Computed values

formula, symmetry, functional, anisotropy field in r2SCAN [T], magnetic hardness κ in r2SCAN, bound on the energy product in r2SCAN [kJ/m³], magnetisation μ0M in r2SCAN [T]
MnGeTe3, R-3, DFT (r2SCAN), -38.7, 0.00, 0, 0.33
Mo2Mn4GaAl, R-3m, DFT (r2SCAN), 0.0, 0.00, 0, 1.09
Fe2NiPtN, P4/mmm, DFT (r2SCAN), 7.9, 1.70, 375, 1.37
FeNi2Pt, I-4m2, DFT (r2SCAN), 5.2, 1.49, 275, 1.18